Calculated properties

In10CaO16 (R3m, No. 160) / r2SCAN / mass per unit volume 6.32 g/cm^3 / energy above the convex hull of competing phases 90 meV atom⁻¹ / cohesive energy per atom 4.52 eV/atom
BaCo2Si2 (I4/mmm) / r2SCAN / mass per unit volume 5.49 g/cm^3 / energy above the convex hull of competing phases 18 meV atom⁻¹ / electronic DOS g(EF) 0.29 per eV per atom
Ni5Ba6O15 (R32, No. 155) / r2SCAN / mass per unit volume 6.22 g/cm^3 / energy above the convex hull of competing phases 11 meV atom⁻¹ / cohesive energy per atom 5.03 eV/atom
CrMnAs2 (Pmn21) / OFR2 / mass per unit volume 6.93 g/cm^3 / electronic DOS g(EF) 0.32 per eV per atom
Dy2Cr2Fe12Al3 (R-3m) / r2SCAN / mass per unit volume 7.40 g/cm^3 / energy above the convex hull of competing phases 141 meV atom⁻¹ / electronic DOS g(EF) 0.66 per eV per atom
Co2AsTe2 (P6_3/mmc, No. 194) / r²SCAN+rVV10 / mass per unit volume 7.85 g/cm^3 / energy above the convex hull of competing phases 43 meV atom⁻¹ / cohesive energy per atom 3.78 eV/atom / electronic DOS g(EF) 0.47 per eV per atom
perovskite RhBiO3 / r2SCAN / mass per unit volume 9.82 g/cm^3 / energy above the convex hull of competing phases 26 meV atom⁻¹ / cohesive energy per atom 4.32 eV/atom
CoLi4TeO6 (C2, No. 5) / r2SCAN / mass per unit volume 4.65 g/cm^3 / energy above the convex hull of competing phases 28 meV atom⁻¹ / cohesive energy per atom 4.32 eV/atom
BaGeTeO6 (P-6c2, No. 188) / r2SCAN / mass per unit volume 5.46 g/cm^3 / energy above the convex hull of competing phases -62 meV atom⁻¹ / cohesive energy per atom 4.76 eV/atom
Co3Fe13 (P4/mmm, No. 123) / r2SCAN / mass per unit volume 8.16 g/cm^3 / energy above the convex hull of competing phases 6 meV atom⁻¹ / cohesive energy per atom 4.77 eV/atom / electronic DOS g(EF) 0.45 per eV per atom
Mn2ScB4 (Immm, No. 71) / r2SCAN / mass per unit volume 5.11 g/cm^3 / energy above the convex hull of competing phases 62 meV atom⁻¹ / cohesive energy per atom 5.61 eV/atom / electronic DOS g(EF) 0.28 per eV per atom
SnIn2ZnO6 (R3, No. 146) / r2SCAN / mass per unit volume 7.02 g/cm^3 / energy above the convex hull of competing phases 40 meV atom⁻¹ / cohesive energy per atom 4.43 eV/atom
Ge2Te3 (R-3m) / vdW-DF3-opt2 / mass per unit volume 6.47 g/cm^3 / energy above the convex hull of competing phases 48 meV atom⁻¹ / electronic DOS g(EF) 0.60 per eV per atom
SrPdIn2 (Cmcm) / r2SCAN / mass per unit volume 7.12 g/cm^3 / energy above the convex hull of competing phases -28 meV atom⁻¹ / cohesive energy per atom 3.37 eV/atom / electronic DOS g(EF) 0.40 per eV per atom
RhTlTe2 (P-3m1, No. 164) / r²SCAN+rVV10 / mass per unit volume 8.69 g/cm^3 / energy above the convex hull of competing phases 10 meV atom⁻¹ / cohesive energy per atom 3.70 eV/atom / electronic DOS g(EF) 0.28 per eV per atom
InZnBa (Pnma, No. 62) / r2SCAN / mass per unit volume 6.06 g/cm^3 / energy above the convex hull of competing phases 45 meV atom⁻¹ / cohesive energy per atom 2.39 eV/atom / electronic DOS g(EF) 0.78 per eV per atom